First-principles data

Crystal, Symmetry, Method, Result
Ca2Pt2Au, C2/c, DFT-r2SCAN, mean Bader charge (Ca) 1.41 e; mean Bader charge (Pt) -1.04 e; mean Bader charge (Au) -0.75 e
potassium americium titanium oxide (K2Am2Ti3O10), Fmm2, DFT-r2SCAN, mean Bader charge (K) 0.84 e; mean Bader charge (Am) 2.12 e; mean Bader charge (Ti) 2.30 e; mean Bader charge (O) -1.28 e
hafnium tin antimonide (Hf2SnSb3), P-4m2, DFT-r2SCAN, mean Bader charge (Hf) 1.48 e; mean Bader charge (Sn) -0.33 e; mean Bader charge (Sb) -0.87 e
GeLa2S, R-3m, r2SCAN+rVV10, mean Bader charge (La) 1.61 e; mean Bader charge (Ge) -1.79 e; mean Bader charge (S) -1.43 e
Rh-Pt-In compound Rh4PtIn5, P4/mmm, DFT-r2SCAN, mean Bader charge (Rh) -0.69 e; mean Bader charge (Pt) -0.90 e; mean Bader charge (In) 0.73 e
ordered Mg0.25Zn0.75Se, P-43m, DFT-r2SCAN, mean Bader charge (Mg) 1.64 e; mean Bader charge (Zn) 0.84 e; mean Bader charge (Se) -1.04 e
Al2O8RaSi2, P-3, DFT-r2SCAN, mean Bader charge (Ra) 1.74 e; mean Bader charge (Al) 2.58 e; mean Bader charge (Si) 3.34 e; mean Bader charge (O) -1.70 e
C6H8Be2F6N4, C2/c, r2SCAN+rVV10, mean Bader charge (Be) 1.78 e; mean Bader charge (C) 0.35 e; mean Bader charge (N) -0.85 e; mean Bader charge (H) 0.39 e; mean Bader charge (F) -0.88 e
Sc-Mg-Ir compound ScMg3Ir8, P3m1, DFT-r2SCAN, mean Bader charge (Sc) 1.71 e; mean Bader charge (Mg) 1.65 e; mean Bader charge (Ir) -0.83 e
Ni4AlSi3, R3, DFT-r2SCAN, mean Bader charge (Ni) -0.68 e; mean Bader charge (Al) 2.11 e; mean Bader charge (Si) 0.21 e
Ba-Hf-Pt compound BaHfPt, P4/nmm, DFT-r2SCAN, mean Bader charge (Ba) 1.03 e; mean Bader charge (Hf) 1.46 e; mean Bader charge (Pt) -2.49 e
CsCrSe3, P-1, r2SCAN+rVV10, mean Bader charge (Cs) 0.80 e; mean Bader charge (Cr) 1.23 e; mean Bader charge (Se) -0.68 e
scandium nickel silicide (Sc2Ni3Si), R-3m, DFT-r2SCAN, mean Bader charge (Sc) 1.51 e; mean Bader charge (Ni) -0.85 e; mean Bader charge (Si) -0.47 e
Sr2Al3Ge, R-3m, DFT-r2SCAN, mean Bader charge (Sr) 1.23 e; mean Bader charge (Al) -0.30 e; mean Bader charge (Ge) -1.57 e
ordered AuGa0.5Al1.5, P-4m2, DFT-r2SCAN, mean Bader charge (Au) -3.05 e; mean Bader charge (Ga) 0.46 e; mean Bader charge (Al) 1.88 e
InSeTe2Y4, P2/m, r2SCAN+rVV10, mean Bader charge (Y) 1.66 e; mean Bader charge (In) -2.04 e; mean Bader charge (Te) -1.49 e; mean Bader charge (Se) -1.61 e